Computed values

We ran GGA-PBEsol on Au1 P3 Si2 Sr1 in P21/m, #11 and found that its shear sound speed (polycrystalline) is 2.063 km s⁻¹ and its Debye temperature derived from elastic moduli is 247.2 K.
We ran SCAN on AgNiP (silver nickel phosphide) in P4/nmm, #129 and found that its electronic DOS in a window of about ±0.2 eV centered on the Fermi energy is 0.668 states/eV per atom.
We ran r2SCAN meta-GGA on TaMnFeSn intermetallic in F-43m, #216 and found that its heat of formation is 0.1 eV/atom.
When Ba2LaRuO6 in R-3 (+2% uniaxial strain along [11-20]) is calculated with r2SCAN meta-GGA (remark: not the ground state), the lowest optical phonon frequency at Γ (imaginary shown as negative) is 39.53 cm^-1.
We ran PBEsol+D3(BJ) on Ag2CdGeS4 in I-42m (-1% uniaxial strain along [100]) and found that its mean atomic volume is 22 Å3/atom.
When Y2IrSi2 (yttrium iridium silicide) in P4/mbm, #127 is calculated with PET-OMAD-S (machine-learned potential), the lowest optical phonon frequency at Γ (imaginary shown as negative) is 51.20 cm^-1.
When Ge1 Hf1 O4 in Pmmm, #47 is calculated with r2SCAN meta-GGA, the orientationally averaged effective hole mass (harmonic average) is 1.958 m0, the modulus of rigidity (Hill average) is 115.9 GPa, the isotropic Young's modulus in the Voigt–Reuss–Hill (VRH) scheme is 298.1 GPa, the Hill-averaged Poisson ratio is 0.286 and the longitudinal wave velocity of the polycrystalline aggregate is 6.992 km s⁻¹.
We ran HSE06 hybrid DFT on LaYGaSi in Amm2 and found that its electronic DOS in a window of about ±0.2 eV centered on the Fermi energy is 0.627 states/eV per atom, its ⟨v_F⟩ is 3.404 10⁵ m/s, its modulus of rigidity (Hill average) is 48.85 GPa, its isotropic Young's modulus in the Voigt–Reuss–Hill (VRH) scheme is 119.0 GPa, its Hill-averaged Poisson ratio is 0.218 and its longitudinal wave velocity of the polycrystalline aggregate is 4.999 km s⁻¹.
We ran HSE06 hybrid DFT on W3MoRu2 intermetallic in Cmmm, #65 and found that its mean atomic volume is 15 Å3/atom.
We ran GGA-PBEsol on elpasolite Cs2NaLuBr6 in Fm-3m, #225 and found that its modulus of rigidity (Hill average) is 9.73 GPa, its isotropic Young's modulus in the Voigt–Reuss–Hill (VRH) scheme is 24.75 GPa, its elastic tensor component C11 is 37.55 GPa, its elastic tensor component C12 is 8.40 GPa and its elastic tensor component C44 is 7.38 GPa.
We ran GFN1-xTB (tight binding) on Al4 As1 P3 in P-4m2, #115 and found that its modulus of rigidity (Hill average) is 35.47 GPa, its isotropic Young's modulus in the Voigt–Reuss–Hill (VRH) scheme is 90.93 GPa, its elastic tensor component C11 is 124.8 GPa, its elastic tensor component C12 is 29.93 GPa, its elastic tensor component C13 is 53.92 GPa and its elastic tensor component C33 is 100.2 GPa.
We ran r2SCAN meta-GGA on TaCu5 intermetallic in P4/mmm, #123 and found that its mean atomic volume is 13 Å3/atom.
We ran GGA-PBEsol on TaCoCuAl in F-43m and found that its longitudinal wave velocity of the polycrystalline aggregate is 5.213 km s⁻¹, its shear sound speed (polycrystalline) is 2.405 km s⁻¹ and its Debye temperature derived from elastic moduli is 342.0 K.
When Ru2PtNi intermetallic in Pmm2, #25 is calculated with rSCAN, the electronic DOS in a window of about ±0.2 eV centered on the Fermi energy is 1.002 states/eV per atom and the ⟨v_F⟩ is 3.779 10⁵ m/s.
When Al1 As2 Ga2 P1 in Imm2, #44 is calculated with OFR2, the computed band gap E_g is 1.3 eV.
We ran GGA-PBEsol on Al3AsSb2 in P3m1 and found that its heat of formation is -0.2 eV/atom.
When As1 Ga3 In1 P3 in Amm2, #38 (uniaxially strained by -0.5% along [001]) is calculated with HSE06 hybrid DFT, the longest As–X distance (X = first-shell neighbor) is 2.483 Å and the average strain perpendicular to the loading direction is 0.158 %.
We ran r2SCAN+SOC on Ti4C3 (titanium carbide) in C2/m, #12 and found that its heat of formation is -0.9 eV/atom.
When PtAl5 in P-3m1 is calculated with HSE06 hybrid DFT, the electronic DOS in a window of about ±0.2 eV centered on the Fermi energy is 0.283 states/eV per atom, the modulus of rigidity (Hill average) is 36.77 GPa, the isotropic Young's modulus in the Voigt–Reuss–Hill (VRH) scheme is 98.56 GPa, the elastic tensor component C11 is 133.4 GPa, the elastic tensor component C12 is 74.75 GPa and the elastic tensor component C13 is 86.64 GPa.
We ran rev-vdW-DF2 on At4 Se3 Te1 Y4 in Cm, #8 and found that its heat of formation is -1.6 eV/atom.
Measurements on BN (P63/mmc) find an exciton binding energy of 150 meV (hexagonal, approximate) and a refractive index of 1.8 (hexagonal (graphite-like), 300 K, infrared). When h-BN in P63/mmc is calculated with G0W0+BSE, the binding energy of the lowest zero-momentum exciton is 0.842 eV, the lowest dipole-allowed exciton energy is 5.734 eV and the 589 nm refractive index with excitonic contributions included is 2.103.
We ran GFN1-xTB (tight binding) on Ti6O in P-31m (+2.4% uniaxial strain along [0001]) and found that its E_strained − E_unstrained is 5.652 meV/atom and its stress along the uniaxial loading direction (positive for tension) is 4.000 GPa.
When Zr2PdBi3 in P-4m2 is calculated with HISS, the lowest optical phonon frequency at Γ (imaginary shown as negative) is 48.99 cm^-1.
We ran mBEEF on Cd2 K2 S1 Se2 in C2/m, #12 and found that its CBM effective mass is 0.27 m0.